Computed values

crystal, symmetry, system, functional, remark, tellurium-125 principal hyperfine constant smallest in magnitude [MHz], "tellurium-125 hyperfine principal value, middle by magnitude [MHz]", largest-magnitude principal value of the ¹²⁵Te hyperfine tensor [MHz]
zinc-blende GaP, F-43m, "Te on P's site next to a vacancy of Ga, charge -1, spin 1/2, about Cs symmetry, nucleus: Te with 3 Ga at 2.60 to 2.63 Å, part of the defect, 3.59 Å from the atom with the most spin", HSE06, "rough, as it's sensitive to the k-mesh; the isotropic part lacks core polarization; in a test radical the isotropic part was over 25% off the all-electron value", -78.6, -80.2, -126
diamond cubic elemental silicon, -, "Te_Si–Te_Si, charge +1, spin 1/2, about C3v symmetry, nucleus: Te with 3 Si at 2.57 Å, part of the defect, 4.18 Å from the atom with the most spin", HSE06, probably depends on the cell's size; the isotropic part lacks core polarization; in a test radical the isotropic part was over 25% off the all-electron value, -206, -206, -234